* Al1 N1, Fe substitutional on Al, charge -1, spin 2, about Cs symmetry, nucleus: Al with 4 N at 1.84 to 1.91 Å, 3.11 Å from the atom with the most spin, mean of 2 alike: r²SCAN on HSE06 geometries (remark: the isotropic part lacks core polarization) ²⁷Al isotropic hyperfine coupling constant 2.18 MHz, b(²⁷Al) = (A$_{∥}$ − A$_{iso}$)/2 0.57 MHz
* theta-Al2O3 in C2/m, Hf on Al's site next to a vacancy of Al, charge +1, spin 3/2, on the Al site with 4 O at a mean 1.77 Å and the Al site with 4 O at a mean 1.77 Å, about Cs symmetry, nucleus: Al with 4 O at 1.74 to 1.80 Å, 1.8 Å from the atom with the most spin, mean of 2 alike: PBEsol on HSE06 geometries (remark: the ground state is unsure; the isotropic part lacks core polarization) ²⁷Al isotropic hyperfine coupling constant -7.83 MHz, b(²⁷Al) = (A$_{∥}$ − A$_{iso}$)/2 0.37 MHz